First-principles data

crystal	case	theory	remark	result
amorphous Ga-Zn-O with Ga:Zn = 1:1	Zn atom (bonded to 4 O; 3.40 Å from the defect) at an O vacancy (charge 0; the missing O was bonded to 2 Ga and 1 Zn; nearest metals Zn at 1.4 Å, Ga at 1.7 Å, Ga at 3.0 Å, Ga at 3.1 Å and Ga at 3.4 Å)	LAK on r²SCAN geometries	such values missed their lab check; a learned potential made the glass	⁶⁷Zn NMR quadrupolar coupling parameter C_Q -20.2 MHz
amorphous Ga-Zn oxide (Ga:Zn = 1:2)	Zn atom (bonded to 5 O; to 4 O without the defect; 3.97 Å from the defect) at an O vacancy (charge 0; the missing O was bonded to 1 Ga and 3 Zn; nearest metals Ga at 1.4 Å, Zn at 1.6 Å, Zn at 2.2 Å, Zn at 2.3 Å and Zn at 3.2 Å)	HSE06 on r²SCAN geometries	such values missed their lab check; a learned potential made the glass	⁶⁷Zn NMR quadrupolar coupling parameter C_Q 14.2 MHz
amorphous multicomponent oxide with In, Ga and Zn cations in a mole ratio of 1:3:6	Zn atom (bonded to 4 O; 2.98 Å from the defect) (the lower in coupling of 2 such) at interstitial H (charge -1; as H on metal; nearest metals In at 1.8 Å, Zn at 1.9 Å, Zn at 2.5 Å, Zn at 3.0 Å and Zn at 3.0 Å)	LAK on r²SCAN geometries	such values missed their lab check; a learned potential made the glass; usually not the lowest form at this charge	⁶⁷Zn NMR quadrupolar coupling parameter C_Q -18.6 MHz
amorphous In-Zn-O with In:Zn = 1:5	Zn atom (bonded to 4 O; 3.72 Å from the defect) at an O vacancy (charge 0; the missing O was bonded to 2 In and 2 Zn; nearest metals In at 1.2 Å, Zn at 2.0 Å, In at 2.5 Å, Zn at 2.7 Å and Zn at 3.6 Å)	LAK on r²SCAN geometries	such values missed their lab check; a learned potential made the glass	⁶⁷Zn NMR quadrupolar coupling parameter C_Q 9.0 MHz
amorphous Ga-Zn oxide (Ga:Zn = 1:5)	Zn atom (bonded to 5 O; 3.78 Å from the defect) at an O vacancy holding two H (charge 0; as two H on metals; the missing O was bonded to 4 Zn; nearest metals Zn at 2.0 Å, Zn at 2.1 Å, Zn at 2.4 Å, Zn at 2.8 Å and Zn at 2.9 Å)	LAK on r²SCAN geometries	such values missed their lab check; a learned potential made the glass; includes a lasting rearrangement of the glass	⁶⁷Zn NMR quadrupolar coupling parameter C_Q 26.3 MHz
amorphous In-Zn-O with In:Zn = 1:2	Zn atom (bonded to 4 O; 3.24 Å from the defect) at an O vacancy (charge +2; the missing O was bonded to 2 In and 2 Zn; nearest metals Zn at 2.2 Å, In at 2.5 Å, In at 2.6 Å, Zn at 2.7 Å and Zn at 3.1 Å)	HSE06 on r²SCAN geometries	such values missed their lab check; a learned potential made the glass	⁶⁷Zn NMR quadrupolar coupling parameter C_Q -11.8 MHz
amorphous InGaZnO4 (a-InGaZnO4)	Zn atom (bonded to 5 O; 3.87 Å from the defect) at an O vacancy (charge +2; the missing O was bonded to 1 In, 1 Ga and 2 Zn; nearest metals Zn at 1.9 Å, Ga at 2.0 Å, Zn at 2.4 Å, In at 2.5 Å and Ga at 3.2 Å)	HSE06 on r²SCAN geometries	such values missed their lab check; a learned potential made the glass	⁶⁷Zn NMR quadrupolar coupling parameter C_Q 12.1 MHz
amorphous Ga-Zn oxide (Ga:Zn = 2:1)	Zn atom (with a share of the trapped electrons; neighbours O at 1.99, 2.06 and 2.12 Å; nearest metal Zn at 2.38 Å; 4.31 Å from the defect) at interstitial H (charge -1; as a hydroxyl; nearest metals Ga at 2.4 Å, Zn at 2.6 Å, Zn at 2.7 Å, Zn at 3.1 Å and Ga at 3.2 Å)	HSE06 on r²SCAN geometries	such values missed their lab check; a learned potential made the glass; metals trap two of the electrons	⁶⁷Zn NMR quadrupolar coupling parameter C_Q -14.8 MHz; electric field gradient asymmetry parameter 0.27
amorphous multicomponent oxide with In, Ga and Zn cations in a mole ratio of 2:1:3	Zn atom (bonded to 4 O; 2.84 Å from the defect) at interstitial H (charge -1; as H on metal; nearest metals Zn at 1.7 Å, In at 1.8 Å, Zn at 2.7 Å, Zn at 2.8 Å and Zn at 3.0 Å)	LAK on r²SCAN geometries	such values missed their lab check; a learned potential made the glass; usually not the lowest form at this charge; includes a lasting rearrangement of the glass	⁶⁷Zn NMR quadrupolar coupling parameter C_Q 24.9 MHz
amorphous In-Ga-Zn oxide (In:Ga:Zn = 5:1:6)	Zn atom (bonded to 4 O; to 5 O without the defect; 3.76 Å from the defect) at an O vacancy holding one H (charge -1; as H on metal; the missing O was bonded to 4 Zn; nearest metals Zn at 1.8 Å, Zn at 1.9 Å, Zn at 2.1 Å, Zn at 2.1 Å and Ga at 3.5 Å)	HSE06 on r²SCAN geometries	such values missed their lab check; a learned potential made the glass; it may ionize in a larger cell; metals trap two of the electrons, and in HSE06 such forms are almost never as stable as charge +1	⁶⁷Zn NMR quadrupolar coupling parameter C_Q -18.9 MHz
amorphous In-Zn oxide (In:Zn = 1:3)	Zn atom (bonded to 4 O; 3.29 Å from the defect) at interstitial H (charge -1; as H on metal; nearest metals Zn at 1.7 Å, Zn at 1.8 Å, Zn at 2.4 Å, Zn at 3.0 Å and Zn at 3.3 Å)	r2SCAN	such values missed their lab check; a learned potential made the glass; it may ionize in a larger cell; usually not the lowest form at this charge	⁶⁷Zn NMR quadrupolar coupling parameter C_Q 23.8 MHz; electric field gradient asymmetry parameter 0.31
amorphous In-Zn-O with In:Zn = 2:1	Zn atom (bonded to 4 O at 1.92 to 2.04 Å), non-defective cell, melt-quench realization 5	r2SCAN	such values missed their lab check; a learned potential made the glass	⁶⁷Zn NMR quadrupolar coupling parameter C_Q 17.8 MHz; electric field gradient asymmetry parameter 0.20